1. Pb$_{4}$C$_{3}$Ge (space group #115), pressure: 6 GPa: r²SCAN cell volume per atom 20 Å3/atom